* LuCuSb2 [P4/nmm]: r²SCAN NN Cu–Sb separation 2.65 Å, closest Sb–Sb contact distance 2.99 Å, NN Lu–Sb separation 3.12 Å
* PtAg4Au [P4/mmm]: r²SCAN closest Ag–Ag contact distance 2.85 Å, closest Au–Au contact distance 2.85 Å, NN Pt–Ag separation 2.85 Å
* RbZnO [Immm]: r2SCAN+rVV10 NN Zn–O separation 1.94 Å, NN Rb–O separation 2.82 Å
* CsCr2ZrO8 [P-3m1]: r2SCAN+U NN Cr–O separation 1.60 Å, NN Zr–O separation 2.08 Å, NN Cs–O separation 3.31 Å
* Zr3Ni6Si2 [Im-3m]: r²SCAN NN Ni–Si separation 2.34 Å, NN Zr–Ni separation 2.69 Å
* FrTaTeO6 [P312]: r²SCAN NN Te–O separation 1.94 Å, NN Ta–O separation 2.00 Å, NN Fr–O separation 3.16 Å
* Ba4Zn3Al [Pmm2]: r²SCAN closest Zn–Zn contact distance 2.48 Å, NN Zn–Al separation 2.50 Å, NN Ba–Zn separation 3.39 Å
* LaTaNbGe2 [I-4m2]: r²SCAN closest Ge–Ge contact distance 2.64 Å, NN Nb–Ge separation 2.70 Å, NN Ta–Ge separation 2.70 Å, NN La–Ge separation 3.20 Å
* Zr6Cu5Ga [Immm]: r²SCAN NN Zr–Cu separation 2.79 Å, NN Zr–Ga separation 2.86 Å
* VPtGe [P21/m]: r²SCAN NN Pt–Ge separation 2.50 Å, NN V–Ge separation 2.63 Å
* Mg8Rh2Pd [C2/m]: r²SCAN NN Mg–Rh separation 2.66 Å, NN Mg–Pd separation 2.75 Å
* RbSrVF6 [Imma]: r2SCAN+U NN V–F separation 1.91 Å, NN Sr–F separation 2.36 Å, NN Rb–F separation 2.82 Å
* Ba2Cu2PuS5 [C2/m]: r²SCAN NN Cu–S separation 2.31 Å, NN Pu–S separation 2.68 Å, NN Ba–S separation 3.09 Å
* Ca2Sc3Sb4 [P21/c]: r2SCAN+rVV10 NN Sc–Sb separation 2.90 Å, NN Ca–Sb separation 3.03 Å
* Y3Se [R-3m]: r2SCAN+rVV10 NN Y–Se separation 2.88 Å, closest Y–Y contact distance 3.64 Å
* LaRh2GeP [P4/nmm]: r²SCAN NN Rh–P separation 2.34 Å, NN Rh–Ge separation 2.51 Å, NN La–Rh separation 3.16 Å
* C13H11ClN2OPt [P-1]: r2SCAN+rVV10 NN H–C separation 1.08 Å, NN N–C separation 1.30 Å, NN C–O separation 1.33 Å, closest C–C contact distance 1.38 Å, NN N–Pt separation 1.94 Å, NN Pt–Cl separation 2.31 Å
* C6Te2F12 [P21/c]: r2SCAN+rVV10 NN C–F separation 1.34 Å, closest C–C contact distance 1.52 Å, NN C–Te separation 2.18 Å
* CaRh2Sb2 [C2/m]: r²SCAN NN Rh–Sb separation 2.57 Å, NN Ca–Rh separation 3.25 Å
* CrSi4O10 [P-1]: r2SCAN+U NN Si–O separation 1.60 Å, NN Cr–O separation 1.75 Å
* Zr2Co2In [Cmmm]: r²SCAN closest Co–Co contact distance 2.41 Å, NN Zr–Co separation 2.68 Å, NN Co–In separation 2.71 Å
* La5Zn3 [P4/mmm]: r²SCAN NN La–Zn separation 3.20 Å
* A15 V3Ga [Pm-3n]: r²SCAN closest V–V contact distance 2.41 Å, NN V–Ga separation 2.69 Å
* ScNiSn [P-62m]: r²SCAN NN Ni–Sn separation 2.62 Å, NN Sc–Ni separation 2.82 Å